DFT results

compound & space group & case & method & remark & result \\
\hline
MgZn5SSe5 & Pm & neutral Se vacancy (site 3 of 5), 24-atom cell & hybrid DFT (HSE06) & - & calculated maximum bandgap in the neighbourhood of the Fermi energy 1.814 eV; calculated HOMO-LUMO energy gap ΔE_HL 1.814 eV \\
Cr3Pd & Pm-3n, #223 & - & DFT (r2SCAN) & - & formation energy from the elements 0.47 eV per atom \\
Ca3FeN3 & P6_3/m, #176 & neutral Vac_N defect, 28-atom host supercell & DFT (r2SCAN) & - & density of states N(E) averaged over approximately E_F ± 0.4 eV 0.247 states/eV per atom; spin polarization around the Fermi energy 15.48 %; maximum local spin moment 2.581 μB \\
Co8Ga & I4/mmm, #139 & - & PET-OMat-S (machine-learned potential) & - & lowest optical phonon frequency at Γ (imaginary shown as negative) 142.1 cm⁻¹ \\
Cr4Al & I4/m & - & DFT (LDA) & doubtful: it includes the strain energy of another functional's geometry & formation energy from the elements -0.06 eV per atom \\
TaNi4Ga & C2/m & - & HSEsol & - & calculated band gap 0.00 eV \\
ordered Hg0.25Zn0.75S0.25Se0.75(0 1 0) slab & Cm, #8 & 4.0 Å thin film & PET-MAD-S 1.6 (machine-learned potential) & - & surface formation energy 0.31 J/m² \\
BPd3 & P6_322, #182 & - & PET-OMAD-S (machine-learned potential) & - & formation energy from the elements -0.27 eV per atom \\
sillimanite (Al2O5Si) & - & Cu_Al defect (6-fold site), 1 of 8 replaced & WC & doubtful: it includes the strain energy of another functional's geometry & ΔE_sub 7.84 eV \\
GeIn2O7Si & Cm, #8 & Pb_In defect, 1 of 6 replaced & r2SCAN+rVV10 & - & net magnetic moment of the simulation cell (spin only) 1 μB; maximum local spin moment 0.195 μB \\
Ag2Al6As3PTe4 & Fmm2, #42 & - & DFT-PBEsol & - & formation energy from the elements -0.35 eV per atom \\
Al3Ca3IrSi2(10-10) slab & P-62m, #189 & 17.8 Å thin film & DFT (r2SCAN) & - & nearest-neighbor distance averaged over all atoms 2.739 Å; extent of the slab's atomic coordinates along the surface normal 17.03 Å; shortest interatomic contact 2.625 Å \\
Sb3Se2 & R-3m, #166 & - & rVV10 & - & density of states N(E) averaged over approximately E_F ± 0.4 eV 0.570 states/eV per atom \\
ordered PbS0.25Se0.75 & C2/m, #12 & - & DFT-PBEsol & - & bulk modulus K 55 GPa \\
Sn3Sr2Zn6 & P31m, #157 & - & hybrid DFT (HSE06) & - & density of states N(E) averaged over approximately E_F ± 0.4 eV 0.194 states/eV per atom \\
ordered Na2CaGeI0.5Cl5.5 & P1, #1 & middle pair & r2SCANh & - & calculated maximum bandgap in the neighbourhood of the Fermi energy 4.630 eV; calculated HOMO-LUMO energy gap ΔE_HL 4.630 eV \\
CNP2Ti4(11-20) slab & P-3m1, #164 & 6.3 Å thin film & hybrid DFT (HSE06) & doubtful: it includes the strain energy of another functional's geometry & surface formation energy 2.28 J/m² \\
Ir3MgNb2(1 1 0) slab & P4/mmm, #123 & 8.3 Å thin film & hybrid DFT (HSE06) & doubtful & density of states N(E) averaged over approximately E_F ± 0.2 eV 0.416 states/eV per atom \\
CoK5O2Se & P4/mmm, #123 & Sb_Se defect, 1 of 4 replaced & GAM & - & net magnetic moment of the simulation cell (spin only) 9 μB; maximum local spin moment 2.001 μB \\
D03 Fe3Ge & - & - & DFT-PBEsol & doubtful: the average over energy may be far from the value at the Fermi level itself, and can even change the other way & density of states N(E) averaged over approximately E_F ± 0.4 eV 0.882 states/eV per atom; spin polarization around the Fermi energy 1.11 % \\
Fe4Ni8Y & C2/m, #12 & neutral Vac_Fe defect, 26-atom host supercell & DFT (r2SCAN) & - & density of states N(E) averaged over approximately E_F ± 0.4 eV 0.760 states/eV per atom; spin polarization around the Fermi energy -55.85 %; net magnetic moment of the simulation cell (spin only) 30.95 μB; maximum local spin moment 3.083 μB \\
CaGa2PdPt & I-4m2, #119 & Al_Ga defect, 1 of 10 replaced & hybrid DFT (HSE06) & - & density of states N(E) averaged over approximately E_F ± 0.4 eV 0.413 states/eV per atom \\
AgBr4HgLi & I-4, #82 & - & hybrid DFT (HSE06) & - & theoretical density 4.700 g cm⁻³; nearest-neighbor distance averaged over all atoms 2.582 Å; unit-cell edge length a 6.162 Å; length of lattice vector c 11.82 Å; mean Li–neighbor distance (4 nearest neighbors) 2.539 Å; mean Ag–neighbor distance (4 nearest neighbors) 2.724 Å \\
BaBi3Ti & P6_3/mmc, #194 & - & hybrid DFT (HSE06) & - & calculated band gap 0.00 eV \\
C2Hf2NTi & P3m1, #156 & neutral Vac_Ti defect, 24-atom simulation cell, with respect to the elemental phases & hybrid DFT (HSE06) & doubtful: it includes the strain energy of another functional's geometry & defect formation enthalpy ΔH_f 7.12 eV \\
GaPtV(1 0 0) slab & I4mm, #107 & 9.7 Å thin film & DFT-PBEsol & - & density of states N(E) averaged over approximately E_F ± 0.2 eV 0.596 states/eV per atom \\
BiInS2(0 1 0) slab & C2/m, #12 & 9.3 Å thin film & DFT (LDA) & doubtful & work function 4.82 eV \\
Ni5Pd(11-20) slab & P-6m2, #187 & 5.1 Å thin film & MACE-MPA-0 (machine-learned potential) & - & surface formation energy 2.06 J/m² \\
C7Hf2Zr5 & R-3m, #166 & neutral Vac_Zr defect (site 3 of 3), 42-atom host supercell & r2SCAN+SOC & - & density of states N(E) averaged over approximately E_F ± 0.4 eV 0.261 states/eV per atom \\
Ba4Ca5 & I4/mmm, #139 & neutral Vac_Ca defect (next to 6 Ba and 6 Ca), 27-atom host supercell & DFT (r2SCAN) & - & density of states N(E) averaged over approximately E_F ± 0.4 eV 1.429 states/eV per atom \\
AsLa2Pt3 & Fmmm, #69 & Zn_As defect, 1 of 6 replaced & hybrid DFT (HSE06) & - & density of states N(E) averaged over approximately E_F ± 0.4 eV 0.387 states/eV per atom \\
fluorite-type PtAl2 & Fm-3m & (311) surface, 7.1 Å film & BEEF-vdW & - & density of states N(E) averaged over approximately E_F ± 0.2 eV 0.531 states/eV per atom \\